Simulation summary

| formula | symmetry | functional | shear modulus [GPa] | Young's modulus [GPa] |
|---|---|---|---|---|
| ZrW2 | Fd-3m | r2SCAN+rVV10 | 94 | 248 |
| Sb₂AsS₂ | C2/m | r2SCAN+rVV10 | 22 | 55 |
| TiV₂Mo₃B₄ | Amm2 | DFT (r2SCAN) | 208 | 502 |
| AgCr₇N₁₆ | Amm2 | DFT (r2SCAN) | 122 | 291 |